Calculated properties

We ran DFT (r2SCAN) on rhombohedral SnGa₃In₆ (#155) and found that its occupation n_5s per In atom is 1.3, its occupied In 5s band center relative to the Fermi level is -4.71 eV, its occupation n_5p per In atom is 1.6, its occupied In 5p band center relative to the Fermi level is -3.79 eV, its occupation n_4s per Ga atom is 1.2 and its occupied Ga 4s band center relative to the Fermi level is -5.79 eV.